Simulation summary

formula, case, functional, remark, "base-10 logarithm of the reaction probability per incident gas molecule at 300 °C, if not blocked by the layer"
reaction Rh(C2H4)2(Cp)* → Rh(C2H4)2* + (Cp)* on Rh(211) precovered with 7.3 CO per nm², 1.78 nm² surface supercell, harmonic transition-state theory on RPBE//rev-vdW-DF2, "only an estimate, as no saddle converged; may be too fast, as any rise to the separated fragments isn't counted", -30.0
reaction Ir(EtCp)(chd)* → Ir(chd)* + (EtCp)* on Ir(211) precovered with 7.7 O per nm², "1.82 nm² cell, chd: 1,3-cyclohexadiene", harmonic transition-state theory on rev-vdW-DF2, "this method missed its lab check on clean surfaces' barriers; the barrier may be too high, as the path starts above the reactants' lowest state; may be too fast, as any rise to the separated fragments isn't counted", 0.0